DFT results

Task: estimate the DFT (PBEsol) result for intermetallic Ca2YCu3 in P4/mmm.
Answer: average DOS within approximately ±0.2 eV of the Fermi level 0.715 states/eV per atom, isotropic shear modulus μ (Hill approximation) 25.47 GPa, Young's modulus E in the Hill approximation 65.22 GPa, C11 79.07 GPa, C12 33.24 GPa and C13 34.32 GPa

Task: estimate the DFT (r2SCAN) result for Al5As4Sb in I-4 (-1.6% uniaxial strain along [001]).
Answer: avg. transverse strain εT 0.528 %

Task: estimate the DFT (r2SCAN) result for intermetallic LaAu5 in F-43m.
Answer: average DOS within approximately ±0.2 eV of the Fermi level 0.515 states/eV per atom, polarization-averaged intraband plasma energy 3.505 eV and ρ × λ (directional average) 20.46 10⁻¹⁶ Ω m²

Task: estimate the r2SCAN-L result for face-centered cubic Ru.
Answer: calculated energy band gap 0.00 eV
As measured, Ru (phase not stated) has a band gap of 0 eV (a metal, no gap).

Task: estimate the HSE12s+SOC result for ZnIn2 in I4/mcm.
Answer: average DOS within approximately ±0.2 eV of the Fermi level 0.375 states/eV per atom

Task: estimate the DFT (PBEsol) result for HfZrCN in R3m.
Answer: average DOS within approximately ±0.2 eV of the Fermi level 0.241 states/eV per atom, average vF 8.536 10⁵ m/s, polarization-averaged intraband plasma energy 6.641 eV, Drude ħω_p (ab-plane component) 6.687 eV, unscreened plasma frequency along c 6.549 eV and ρ × λ (directional average) 10.36 10⁻¹⁶ Ω m²

Q: What does HSEsol give for magnesium mercury zinc sulfide (Mg2HgZn2S5) in R3m?
A: The calculated direct band gap is 2.008 eV.

Q: What does hybrid DFT (HSE06) give for indium sulfide (In2S3) in R-3c (-0.5% equibiaxial strain in (10-10))?
A: The calculated direct band gap is 1.717 eV, the energy relative to the unstrained structure is 0.410 meV per atom and the average in-plane stress (tensile positive) is -0.592 GPa.
When unstrained In2S3 (β, tetragonal, spinel type, I41/amd) is measured, the smallest direct gap is 2.03 eV.